First-principles data

compound	space group	functional	remark	result
intermetallic LuScTi4Co6	I4/mmm	r²SCAN	-	lowest optical phonon at the zone centre (negative if imaginary) 95.43 cm⁻¹
Ag2InAlSeS3	P1	r²SCAN	without LO-TO splitting	highest zone-center phonon frequency 426 cm-1